Compound & Symmetry & Case & lab value & Functional & Remark & Result \\
\hline
orthorhombic SnGeSe$_2$ & #26 & two-dimensional crystal, 3 ML & - & LDA & - & reciprocal of the direction-averaged inverse hole effective mass 0.253 m_e \\
hexagonal MoWN$_2$ & #187 & (11$\bar{2}$0)-oriented surface, t$_{film}$ = 4.3 Å & - & r2SCAN & - & density of states within about 0.2 eV of the Fermi energy 0.621 states/eV per atom \\
orthorhombic TiNiSi & Pnma & (100) surface, 9.1 Å film & - & PBE & - & density of states within about 0.2 eV of the Fermi energy 0.649 states/eV per atom \\
t-BaF$_4$Sn & - & nanosheet, 1 layer & - & PBEsol+D3(BJ) & - & computed minimum direct band gap 4.603 eV \\
rhombohedral MgScAlO$_4$ & #160 & (11$\bar{2}$0)-oriented surface, t$_{film}$ = 6.5 Å & - & r2SCAN & - & γ$_{surf}$ 1.39 J m⁻² \\
1T-HfS$_2$ & #164 & two-dimensional crystal, 3 ML & - & PBE+D3(BJ) & - & conduction band minimum below the vacuum level 5.21 eV \\
Bi2O2S & Fmmm & neutral S vacancy, 25-atom cell & - & HSE06 & - & computed largest spacing between adjacent energy levels near the Fermi level 1.319 eV; computed gap between the highest occupied and lowest unoccupied levels 0.000 eV \\
monoclinic Ga$_3$AlSb$_2$As$_2$ & #6 & - & - & PBEsol & - & formation enthalpy -0.22 eV atom⁻¹ \\
orthorhombic BN & #42 & neutral H in an interstitial position, 24-atom host supercell & - & r²SCAN+rVV10 & doubtful: the moment doesn't fit the electron count, so bands are partly filled on this k-mesh & total magnetic moment per cell 0.655 μB; maximum site-projected spin moment 0.063 μB \\
FeB-type TiSi & - & Sc-on-Ti substitution, x_Sc = 25% & - & PBE & - & cell length a 6.751 Å; unit cell dimension b 3.643 Å; unit-cell edge length c 5.095 Å; average nearest-neighbor distance at the 7-coordinate dopant site 2.715 Å; volumetric strain based on volume per atom 5.030 % \\
orthorhombic Pd$_2$Ga & #62 & (001)-oriented surface, t$_{film}$ = 3.9 Å & - & PBEsol & - & density of states within about 0.2 eV of the Fermi energy 0.615 states/eV per atom \\
Ta3NbW4 & Pmmm & - & - & PET-OMat-S (machine-learned potential) & - & speed of sound (shear waves, polycrystal) 2.054 km/s; Debye temperature (elastic) 267.2 K \\
L10 PdPt & - & - & - & PBEsol & - & V/N 14.7 Å3/atom \\
InSb & - & (110)-oriented surface, t$_{film}$ = 11.5 Å & bulk InSb (zincblende, F-43m): band gap 0.18 eV (298 K) & PBEsol & - & computed minimum direct band gap 0.626 eV \\
SnGeSi6 & Amm2 & - & - & GFN1-xTB (tight binding) & - & V/N 23.2 Å3/atom \\
Zn3CdSe2S2 & Pm & - & - & revPBE+D3 & - & reciprocal of the direction-averaged inverse hole effective mass 0.350 m_e \\